1. Ca2Ti2SnO8 in #12, (110) face, 15.8 Å film: r2SCAN E_vac − E_CBM 3.00 eV